Simulation summary

compound; system; functional; remark; mean reaction energy (from zero up to this coverage) [eV]
Si0.5Ge0.5(100)-(2×1):Cl surface (one Cl on each dimer atom) with 1.6 O per nm² then adsorbed; reaction H2O(g) → O(surface) + H2(g), surface unit cell of 1.23 nm²; rev-vdW-DF2//r²SCAN+rVV10; "r2SCAN+rVV10 missed its lab check on metals; a rebuilt layer, which a real surface needn't reach; one random arrangement of the alloy"; -1.09